First-principles data

Calculations on Ga2UO6 in No. 162 (temperature: 300, grain: 20, mass of: Ga, mass: 52.0) with Boltzmann equation in r2SCAN+U, with Ga's mass set to 52 yield a directionally averaged κ_L at 300 K from the r2SCAN+U phonon BTE with one element's mass altered of 13.60 W m⁻¹ K⁻¹, a phonon thermal conductivity κ_ph in the best heat-conducting direction at 300 K with the mass of one atomic species altered (Boltzmann transport, r2SCAN with a Hubbard U correction) of 14.37 W m⁻¹ K⁻¹, a minimum over directions of the lattice thermal conductivity κ_l at 300 K from r2SCAN+U Boltzmann transport with mass substitution on one element of 13.21 W m⁻¹ K⁻¹, a lattice thermal conductivity anisotropy ratio κ_max/κ_min at 300 K (BTE, r2SCAN+U, one element's mass changed) of 1.09, an average isotopically pure lattice thermal conductivity at 300 K (BTE, r2SCAN+U, atomic mass of one element modified) of 13.62 W m⁻¹ K⁻¹ and a mean relative phonon linewidth at 300 K (BTE, r2SCAN+U, one element's mass changed) of 1.84 %.
With r2SCAN meta-GGA, we obtain for ordered CuGa0.5Al0.5TeS in No. 5 a highest principal lattice thermal conductivity (LTC) at 300 K from an r2SCAN phonon BTE calculation of 5.35 W m⁻¹ K⁻¹.
Calculations on CuGaSnS4 in No. 82 with r2SCAN+rVV10 yield an a-axis lattice thermal conductivity at 300 K (r2SCAN, phonon BTE) of 8.73 W m⁻¹ K⁻¹, a r2SCAN lattice thermal conductivity κ_L in the b direction at 300 K from the phonon Boltzmann equation of 8.73 W m⁻¹ K⁻¹, a lattice thermal conductivity κ_L in the c direction at 300 K from the phonon BTE with the r2SCAN functional of 11.48 W m⁻¹ K⁻¹, a Λ_50 at 300 K (phonon BTE, r2SCAN) of 129.1 nm, an isotope-pure κ_ph at T = 300 K, averaged over directions (BTE, r2SCAN) of 9.91 W m⁻¹ K⁻¹ and a relative weight of four-phonon processes in the scattering of heat-conducting phonons at 300 K (r2SCAN Boltzmann transport) of 16.5 %.
With r2SCAN meta-GGA, we obtain for ScNi in No. 221 a ρ of 5.53 g cm⁻³, a ΔE vs. competing phases of -48 meV per atom, a cohesive energy of 4.81 eV per atom and a density of states at the Fermi energy of 0.65 per eV per atom.